formula; system; functional; remark; energy of the final state relative to the neutral passivated site alone and H2 in the gas [eV]
near-interface Si dangling bond with Si-Ge, Si-O and Si-Si back bonds in the stack of SiO2 on Si0.5Ge0.5(001) biaxially strained to match Si; 0.7 Å into the Si0.5Ge0.5 from interface 2, total charge 0, reaction: Si-H + H′2 → Si-H′ + HH′; r2SCAN+rVV10; "one path at one site in one model; the products have a lower arrangement; the same calculation in HSE06 missed its lab check"; 0.76
•Ga≡N3 defect near the interface of SiO2 on polar-face Al0.25Ga0.75N; 0.6 Å into the Al0.25Ga0.75N from interface 1, the metal face, (0001), of Al0.25Ga0.75N against SiO2, total charge 0, reaction: among the atoms of Ga-H + H′2, a step that breaks Ga-H and H-H and forms Ga-O and H-H; HISS; "one path at one site in one model; the H2 is bound to the site; the products have a lower arrangement; not checked against measurements"; 0.23